Calculated properties

We ran HSE06 hybrid DFT on YSc2GaN [P4/mmm] (remark: doubtful: it includes the strain energy of another functional's geometry) and found that its formation energy is -1.18 eV per atom.

We ran DFT (PBEsol) on ordered Rb0.5Na0.5IO3 [Pm] and found that its formation energy is -1.00 eV per atom.

When ZnPd5Al4 [P4/mmm] is calculated with DFT-LDA, the formation energy is -0.86 eV per atom.

We ran r2SCAN meta-GGA on CaMg5P4 [P-3m1] and found that its formation energy is -0.96 eV per atom.

We ran r2SCAN meta-GGA on Sr2Pb [Fm-3m] and found that its formation energy is -0.70 eV per atom.

We ran r2SCAN meta-GGA on NbNi2Cu [P4/mmm] and found that its formation energy is 0.06 eV per atom.

We ran AM05 on BaCuIn5 [P4/mmm] and found that its formation energy is -0.16 eV per atom.

When CoIr5 [P4/mmm] is calculated with HSE06 hybrid DFT, the formation energy is -0.02 eV per atom.

When LaIr3Pt2 [P6/mmm] is calculated with DFT (PBEsol), the formation energy is -0.46 eV per atom.

When ordered Sn0.75Ge0.25Se2 [P2/m] is calculated with DFT-LDA (remark: doubtful: it includes the strain energy of another functional's geometry), the formation energy is -0.23 eV per atom.

When Lu3TaO7 [C2221] is calculated with r2SCAN meta-GGA, the formation energy is -3.67 eV per atom.

When Pd4CuAl3 [P4/mmm] is calculated with WC (remark: doubtful: it includes the strain energy of another functional's geometry), the formation energy is -0.75 eV per atom.

When ZnAl2HfN4 [I-42m] is calculated with HSE06 hybrid DFT, the formation energy is -1.17 eV per atom.

When YAg2Si2 [I4/mmm] is calculated with vdW-DF3-opt1, the formation energy is -0.44 eV per atom.

When Li3SeF [Pm-3m] is calculated with GAM, the formation energy is -1.67 eV per atom.

We ran r2SCAN+D3(BJ) on Sc2B [P-3m1] and found that its formation energy is -0.07 eV per atom.

We ran DFT-LDA on Pb2Sn2Te3Se [Cm] (remark: doubtful: it includes the strain energy of another functional's geometry) and found that its formation energy is -0.32 eV per atom.

When Pt7Ni [Fm-3m] is calculated with PET-OMat-S (machine-learned potential), the formation energy is -0.03 eV per atom.

We ran PET-OMat-S (machine-learned potential) on CaPd2Al [Pmmn] and found that its formation energy is -0.76 eV per atom.

We ran WC on ordered W0.375Mo0.625 [Fmmm] and found that its formation energy is 0.00 eV per atom.

We ran r2SCAN+SOC on SrAuIn2Ge [I4mm] and found that its formation energy is -0.57 eV per atom.

We ran r2SCAN+SOC on Zr2V2C3Si [Imm2] (remark: doubtful: it includes the strain energy of another functional's geometry) and found that its formation energy is -0.30 eV per atom.

When ordered In0.75Ga0.25P [R-3m] is calculated with HSE06 hybrid DFT, the formation energy is 0.00 eV per atom.

When Sc3MgIn2 [P4/mmm] is calculated with r2SCAN meta-GGA, the formation energy is -0.41 eV per atom.

When TaV3CN3 [P4mm] is calculated with DFT-LDA (remark: doubtful: it includes the strain energy of another functional's geometry), the formation energy is -1.14 eV per atom.

When InGa2BSb4 [Pm] is calculated with rMS-RPBEl (remark: doubtful: it includes the strain energy of another functional's geometry), the formation energy is 0.13 eV per atom.

We ran r2SCAN meta-GGA on CuSiAsS [R3m] and found that its formation energy is -0.37 eV per atom.

When In6P3AsSb2 [P3m1] is calculated with WC (remark: doubtful: it includes the strain energy of another functional's geometry), the formation energy is -0.12 eV per atom.

We ran r2SCAN-L on Cu2GeSe2Te [Imm2] (remark: doubtful: it includes the strain energy of another functional's geometry) and found that its formation energy is -0.21 eV per atom.

When AgPbBr3 [Pm] is calculated with r2SCAN meta-GGA, the formation energy is -0.89 eV per atom.

When ordered Cd0.2Hg0.2Zn0.6S [R3m] is calculated with SG4, the formation energy is -0.55 eV per atom.

We ran r2SCAN+SOC on Pt2CuB [Imma] (remark: doubtful: it includes the strain energy of another functional's geometry) and found that its formation energy is -0.04 eV per atom.